Simulation summary

Task: estimate the r2SCAN result for In-site Al next to In-site Mo in bixbyite indium sesquioxide (in its lowest form at each charge) (remark: not checked against measurements).
Answer: min eig(Pij), elastic dipole tensor, q = +3, EF − E_VBM = 0 (positive for expansion) -12.7 eV, elastic dipole P_mid (intermediate eigenvalue, positive for outward expansion of the crystal), charge +3, EF = VBM -9.5 eV and largest principal value of the elastic dipole tensor in charge state +3 with the Fermi level at the VBM (positive for lattice expansion) -8.0 eV

Task: estimate the harmonic transition-state theory on r²SCAN+rVV10//rev-vdW-DF2 result for the reaction of adsorbed NH with adsorbed O to give adsorbed OH and adsorbed N on the (110) surface of RuAl terminated by both Al and Ru (remark: the same calculation in rev-vdW-DF2 missed its lab check on barriers; the slab's lower magnetic state isn't used).
Answer: base-10 logarithm of the per-site forward rate constant in s⁻¹ at 200 °C and unit coverages -2.4, base-10 logarithm of the per-site forward rate constant in s⁻¹ at 300 °C and unit coverages 0.3, base-10 logarithm of the per-site forward rate constant in s⁻¹ at 400 °C and unit coverages 2.3 and log10 of the reverse reaction rate per site in s⁻¹ at unit coverages and 300 °C 4.3